Simulation summary

ordered PbSe0.25Te0.75 in #123
functional: DFT-LDA
remark: doubtful: it includes the strain energy of another functional's geometry
formation enthalpy: -0.37 eV atom⁻¹